We ran HSE06 on a neutral missing aluminum atom (V_Al) in monoclinic InGaAlP3 (space group Cc, monoclinic) (36-atom cell) and found that its theoretical widest gap near the Fermi level is 0.505 eV, its theoretical gap between filled and empty levels is 0.165 eV, its net spin moment of the cell is 1 μB and its largest spin moment on one atom is 0.379 μB. When Ge substituting for Al (next to 6 Al, 4 Cu and 4 Rh) in RhCu2Al3 (space group P4/mmm) (1 in 12) is calculated with r²SCAN+SOC, the density of states within about 0.4 eV of the Fermi level is 0.327 states/eV per atom. When monoclinic TiCu7Al5 (space group C2, monoclinic) is calculated with TM, the density of states within about 0.4 eV of the Fermi level is 0.366 states/eV per atom. We ran r2SCAN on tetragonal Sr2Pd4ZnSi3 (space group P-4m2, tetragonal) and found that its density of states within about 0.4 eV of the Fermi level is 0.475 states/eV per atom. We ran vdW-DF2 on orthorhombic Pt5AgZn6(010) (space group Cmmm, orthorhombic) (6.0 Å film) (remark: doubtful: it includes the strain energy of another functional's geometry) and found that its surface energy is 0.7 J/m². When tetragonal Nb2Co(101) (space group I4/mcm, tetragonal) (9.6 Å film) is calculated with HSE06, the density of states within about 0.2 eV of the Fermi level is 0.741 states/eV per atom. We ran r²SCAN+D3(BJ) on orthorhombic ordered Mg0.5Zn0.5S(100) (space group Pnma, orthorhombic) (9.4 Å film) and found that its electron affinity is 3.1 eV. We ran r²SCAN+rVV10 on Hf2Mn3Fe (space group P63/mmc) and found that its magnetic moment is 1.6 μB per atom. We ran r²SCAN+SOC on rhombohedral Ag3Cu4(11-20) (space group R-3m, rhombohedral) (5.5 Å film) (remark: doubtful: it includes the strain energy of another functional's geometry) and found that its surface energy is 1.2 J/m². We ran r2SCAN on tetragonal LaCuZnGa2(100) (space group I-4m2, tetragonal) (8.5 Å film) and found that its density of states within about 0.2 eV of the Fermi level is 0.605 states/eV per atom. When tetragonal MnAuZn2(100) (space group I-4m2, tetragonal) (8.0 Å film) is calculated with PBEsol, the surface energy is 1.5 J/m². We ran PBEsol on a slab cut parallel to the (10-10) plane of TiCu2 (about 7 Å thick, with Co for the outermost Cu) and found that its work function is 4.7 eV.